Calculated properties

mBJ gives Mg6SiO8 (Fm-3m) an average electron effective mass of 0.45 m₀.
rev-vdW-DF2 predicts that tetragonal platinum(II) sulfide (uniaxially strained by -1.5% along [100]) (remark: doubtful: the gap is so narrow that the bands may be crossed or inverted) has a theoretical lowest direct band-gap energy E_dir of 0.076 eV. In the lab, unstrained PtS (P42/mmc) shows a band gap of 0.64 eV (thermal gap).
PET-OMat-S (machine-learned potential) gives AgAl4 (R-3m) a volume per atom of 16.6 Å^3/atom.
r2SCAN+D3(BJ) gives Rb2HSeI (P21/m) (remark: doubtful: it includes the strain energy of another functional's geometry) a ΔH_f of -1.27 eV atom⁻¹.